First-principles data

According to DFT-PBEsol, Cu2TaTi (space group #225) has a lowest optical phonon at the zone centre (negative if imaginary) of 128.7 cm⁻¹.

According to SOGGA, gamma′-AlNi3 (+3.6% equibiaxial strain in (110)) has a lowest optical phonon at the zone centre (negative if imaginary) of 188.7 cm⁻¹.